Simulation summary

Formula  Symmetry  Theory  Result
CoNb3(PO4)6  #1  r2SCAN+U  electron effective mass along a direction 6° from [011] 48 m_e
CaZnGa  #62  r²SCAN  optical reflectivity R at 450 nm 57 %; optical reflectivity R at 550 nm 62 %; optical reflectivity R at 633 nm 56 %; optical reflectivity R at 650 nm 56 %